First-principles data

1. Cs3HI2 (P4/mmm): PBE+D3(BJ) (remark: doubtful: the cell is unstable against strain in DFT) elastic constant C11 15.41 GPa, elastic constant C12 9.70 GPa, elastic constant C13 -0.03 GPa, elastic constant C33 9.73 GPa, elastic constant C44 -6.28 GPa
2. In2O (Pn-3m): revPBE density of states within about 0.2 eV of the Fermi level 0.551 states/eV per atom
3. Li4C2PN3 (Amm2): RPBE calculated band gap 2.51 eV
4. PbMg2SiP4 (I-4), at 10 GPa: HSE06@PBE calculated band gap 1.67 eV
5. Mg4Ge2SnSiN8 (P1): HSE06@PBE calculated smallest direct gap 3.676 eV
6. W3MoO12 (I4mm), +2% uniaxial strain along [110], other dimensions held: DFT (LDA) mean distance to the nearest neighbour 1.834 Å, shortest distance from W to its first shell of neighbours 1.761 Å, longest distance from W to its first shell of neighbours 2.109 Å
7. Bi4Cd4CaSr (P2/m): PET-MAD-S 1.6 (machine-learned potential) volume 31.9 Å³/atom
8. MoW2Sn2S10, freestanding sheet: DFT (r2SCAN) density of states within about 0.2 eV of the Fermi level 0.230 states/eV per atom
9. GeHfCSn (R3m), at 1 GPa: DFT (PBEsol) change in volume -1.066 %
10. indium sulphide (R-3c): DFT (PBEsol) mean electron mass 0.08 m_e
11. manganese(II) selenide (I-4m2), biaxial ε∥ = +1%, (110) plane: SCAN net moment 0.00 μB/atom
12. Ni2Lu2BaO7 (C2/m): PBE+U largest spin moment on one atom 1.460 μB